DFT results

added La atom in a-SiCN:H (H content 39 at.%), +1 charge state, Fermi level at the middle of the gap, averaged over supercells using the most stable site in each by HSE06 on r²SCAN geometries (remark: not checked against measurements; the glass is a bond-switching model) -> solution energy (against a free La atom) -4.72 eV
an extra Al atom in hydrogenated amorphous silicon nitride (SiN:H) with 20% H, charge +3, Fermi level at mid-gap, mean over cells' lowest sites by PBEsol on r²SCAN geometries (remark: not checked against measurements; the glass is a bond-switching model; the guest binds to a flaw of the glass in some cells) -> solution energy (against bulk Al) 2.42 eV, solution energy (against a free Al atom) -1.39 eV
HfN [Fm-3m], Li on Hf's site by RPBE on r²SCAN geometries (remark: not checked against measurements) -> solution energy (against bulk Li and bulk Hf) 0.04 eV
amorphous TaN with one added Li atom, atom relaxed after insertion at the largest voids, unweighted mean over sites by PBEsol on r²SCAN geometries (remark: not checked against measurements; a learned potential made the glass; the glass settled further at some sites) -> solution energy (against bulk Li) -0.81 eV
amorphous ZrO2, one Ar atom, at one cell's lowest site, centred 1.65 Å from the nearest atom of the undisturbed glass, closest contact Ar to O 2.69 Å by r²SCAN+rVV10 (remark: not checked against measurements; a learned potential made the glass; bonds of the glass change) -> solution energy (from the free gas, negative if bound) 1.84 eV, zero-point correction to the solution energy 0.03 eV
amorphous Al2O3 with one added Cs atom, +1 charge state, Fermi level at the middle of the gap, averaged over supercells using the most stable site in each by PBEsol on r²SCAN geometries (remark: not checked against measurements; a learned potential made the glass; the glass settled further in some cells) -> solution energy (against bulk Cs) -0.58 eV, solution energy (against a free Cs atom) -1.35 eV
amorphous Si3N4 with one added Bi atom, q = 0, ensemble mean over amorphous models, lowest-energy site in each by HSE06 on r²SCAN geometries (remark: not checked against measurements; a learned potential made the glass; the guest binds to a flaw of the glass in some cells; charge or spin leaves the guest in some cells) -> solution energy (against a free Bi atom) 1.72 eV
amorphous ZrO2 with one added K atom, +1 charge state, Fermi level at the middle of the gap, averaged over supercells using the most stable site in each by PBEsol on r²SCAN geometries (remark: not checked against measurements; a learned potential made the glass) -> solution energy (against bulk K) -1.47 eV, solution energy (against a free K atom) -2.40 eV
orthorhombic NiSi [Pnma, no. 62], B at a vacancy trap on the Ni sublattice, B coordinated by 4 Si and 1 Ni, vacancy formation energy included, B from B2H6 releasing H2, removed Ni referenced to elemental Ni by r2SCAN (remark: not checked against measurements) -> solution energy (without zero-point energy) 3.17 eV, solution energy (with zero-point energy) 2.82 eV
TaC [Fm-3m], Pt on C's site, rich limits set by the pure elements or spontaneous vacancies, ignoring other compounds by RPBE on r²SCAN geometries (remark: not checked against measurements) -> solution energy (Ta-rich, Pt from bulk Pt) 3.62 eV, solution energy (C-rich, Pt from bulk Pt) 4.03 eV
tetragonal CuAl2 [I4/mcm, no. 140], sodium replacing aluminum by r2SCAN (remark: not checked against measurements) -> solution energy (against bulk Na and bulk Al) 1.02 eV
a-SiN:H with 20 at.% H (Si44N62H26 model), one Ne atom, most stable location in one simulation box, center-to-nearest-atom distance in undisturbed glass: 2.12 Å, shortest contact: Ne···H 2.16 Å by r²SCAN+rVV10 (remark: not checked against measurements; the glass is a bond-switching model) -> solution energy (from the free gas, negative if bound) -0.02 eV, zero-point correction to the solution energy 0.02 eV
an extra Hf atom in amorphous Ti42C17N41, relaxed from the largest voids, mean over sites by r2SCAN (remark: not checked against measurements; a learned potential made the glass) -> solution energy (against bulk Hf) -1.92 eV
cubic WN [Pm-3m, no. 221], silver replacing nitrogen, rich limits from the elemental reference phases or the onset of spontaneous vacancy formation, neglecting secondary compound phases by RPBE on r²SCAN geometries (remark: not checked against measurements) -> solution energy (W-rich, Ag from bulk Ag) 4.42 eV, solution energy (N-rich, Ag from bulk Ag) 4.89 eV
a-C:H with 36 at.% H (modeled as C96H54), one Ar atom, most stable location in one simulation box, center-to-nearest-atom distance in undisturbed glass: 2.64 Å, shortest contact: Ar···H 2.68 Å by rev-vdW-DF2 on r²SCAN+rVV10 geometries (remark: not checked against measurements; the glass is a bond-switching model) -> solution energy (from the free gas, negative if bound) -0.24 eV
an extra Sn atom in amorphous Ta2N, relaxed from the largest voids, mean over sites by PBEsol on r²SCAN geometries (remark: not checked against measurements; a learned potential made the glass; the glass settled further at some sites) -> solution energy (against bulk Sn) 0.82 eV
amorphous Si4O5N2, one Kr atom, at one cell's lowest site, centred 3.15 Å from the nearest atom of the undisturbed glass, closest contact Kr to O 3.20 Å by rev-vdW-DF2 on r²SCAN+rVV10 geometries (remark: not checked against measurements; a learned potential made the glass) -> solution energy (from the free gas, negative if bound) -0.22 eV
amorphous ZrSiO4 with one added Al atom, +3 charge state, Fermi level at the middle of the gap, averaged over supercells using the most stable site in each by r²SCAN+rVV10 on r²SCAN geometries (remark: not checked against measurements; a learned potential made the glass) -> solution energy (against bulk Al) -4.26 eV, solution energy (against a free Al atom) -8.00 eV
densified vitreous SiO2, one He atom, most stable location in one simulation box, center-to-nearest-atom distance in undisturbed glass: 2.64 Å, shortest contact: He···O 2.68 Å by r²SCAN on r²SCAN+rVV10 geometries (remark: not checked against measurements; the glass is a bond-switching model) -> solution energy (from the free gas, negative if bound) 0.06 eV
tetragonal MoSi2 [I4/mmm, no. 139], titanium replacing silicon by optB86b-vdW on r²SCAN geometries (remark: not checked against measurements; may not be converged with the cell's size) -> solution energy (against bulk Ti and bulk Si) 0.81 eV
amorphous Si28B6P4O75 (BPSG, 3 B : 2 P : 14 Si), one Ne atom, most stable location in one simulation box, center-to-nearest-atom distance in undisturbed glass: 3.09 Å, shortest contact: Ne···O 3.09 Å by r²SCAN+rVV10 (remark: not checked against measurements; the glass is a bond-switching model) -> solution energy (from the free gas, negative if bound) -0.15 eV, zero-point correction to the solution energy 0.01 eV
cubic TiN [Fm-3m, no. 225], B at a vacancy trap on the N sublattice, 6-fold Ti-coordinated B, relative to the defect-free host, chemical potentials of α-rhombohedral B and pure N by PBEsol on rescaled r²SCAN geometries (remark: not checked against measurements) -> solution energy (without zero-point energy) 2.79 eV
amorphous carbon-doped silicon oxide (SiCOH) with a methyl/Si molar ratio of one third (represented by Si30C10O55H30), one Kr atom, most stable location in one simulation box, center-to-nearest-atom distance in undisturbed glass: 2.74 Å, shortest contact: Kr···H 3.02 Å by r²SCAN+rVV10 (remark: not checked against measurements; the glass is a bond-switching model) -> solution energy (from the free gas, negative if bound) -0.25 eV, zero-point correction to the solution energy 0.01 eV
cubic W [Im-3m, no. 229], P–vacancy complex, P adjacent to 14 W, relative to the vacancy-free host and P2 gas by r2SCAN (remark: not checked against measurements) -> solution energy (without zero-point energy) 0.48 eV, solution energy (with zero-point energy) 0.48 eV